Simulation summary

- gas-phase reaction Fe(iPr-amd)2 + NH3 → Fe(NH2)(iPr-amd) + HiPr-amd, iPr-amd: N,N'-diisopropylacetamidinato: ωB97M(2)//PBE0-D3(BJ) (remark: not checked against measurements) ΔH(298 K) of reaction 93.1 kJ/mol
- the gas-phase reaction PH2(vinyl) → PH + C2H4: ωB97M(2)//PBE0-D3(BJ) (remark: not checked against measurements) ΔH(298 K) of reaction 201.4 kJ/mol
- gas-phase reaction ZnHBr → Zn + HBr: ωB97M-V//PBE0-D3(BJ) (remark: not checked against measurements) ΔH(298 K) of reaction 128.8 kJ/mol, reaction free energy at 298 K and 1 bar 98 kJ/mol, reaction free energy at 500 K and 1 bar 77 kJ/mol, reaction free energy at 700 K and 1 bar 56 kJ/mol
- gas-phase reaction Ru(EtCp)2 + Si(OH)(NH2)3 → Ru(OSi(NH2)3)(EtCp) + EtCpH, second reactant: a molecular model of a silanol on nitride; surface modeled: silicon nitride; EtCpH: 1-ethylcyclopentadiene: ωB97M-V//ωB97X-D3(BJ) (remark: not checked against measurements; the new group bends back onto the metal, which a surface may not allow) molar reaction enthalpy ΔrH at T = 298 K 199.8 kJ/mol, reaction free energy ΔG at 100 °C and 1 bar 194.2 kJ/mol, reaction free energy ΔG at 200 °C and 1 bar 193.3 kJ/mol, reaction free energy ΔG at 300 °C and 1 bar 192.7 kJ/mol, reaction free energy ΔG at 400 °C and 1 bar 192.3 kJ/mol